Calculations on a free-standing (1̄11) slab of monoclinic (P21/c) Hf₀.₅Zr₀.₅O₂ with 5 cation layers (6 H₂O adsorbed on each side of the slab per 44 Å² cell, alternating Hf and Zr cation planes) with one-shot HSE06 on r2SCAN+rVV10 orbitals and geometries (remark: not checked against measurements; some molecules are loosely bound and turn easily; sensitive to the arrangement of H; the k-mesh can miss a band edge) yield an electron affinity (EA) from the bulk conduction band minimum, higher-vacuum-level face of 0.89 eV and an E_vac − E_CBM(bulk) at the face with the lower vacuum level of 0.85 eV.